Computed values

Crystal	Symmetry	System	Method	Remark	Result
antiperovskite Nd3InN	Pm-3m	(100) surface	r2SCAN	-	r2SCAN molecular adsorption energy of NH3 -0.75 eV
Gd3Ga5O12(100) slab	Ia-3d, cubic	-	r²SCAN+rVV10	may be polar	γ_surf 2.13 J/m²